First-principles data

According to GGA-PBEsol, Rb₃NaH₄Po₄ (Imm2, No. 44) has an E_f of -0.42 eV/atom. According to GGA-PBEsol, Au4SnSb (P4/mmm) (remark: without LO-TO splitting) has a highest optical phonon frequency at Γ of 157 cm⁻¹.